Calculations on InGaNSb in P3m1 with PBE+D3(BJ) yield a D(E) averaged from about 0.2 eV below to about 0.2 eV above EF of 0.207 states/eV per atom.